Calculated properties

| formula | system | functional | remark | thermochemical threshold Eth(0 K) [eV] |
|---|---|---|---|---|
| gas-phase ion-pair formation e⁻ + SiMeEt → SiMe⁺ + C2H5⁻ + e⁻ | - | CCSD(T)//ωB97X-D3(BJ) | not checked against measurements | 10.22 |
| gas-phase dissociative electron attachment e⁻ + PGMEA → CH3OCH2CH(CH3)OCO + CH3⁻ | parent molecule: 1-methoxy-2-propyl acetate | B2GP-PLYP-D3(BJ)//ωB97X-D3(BJ) | not checked against measurements | 3.95 |